DFT results

Q: What does HSE give for Ga on Mo's site in 2H-MoTe2 (P63/mmc) (remark: this charge state isn't settled)?
A: The distance from the Ga atom to its nearest neighbour, Te (charge -2) is 2.73 Å and the displacement of the Ga atom from the lattice site (charge -2) is 0.12 Å.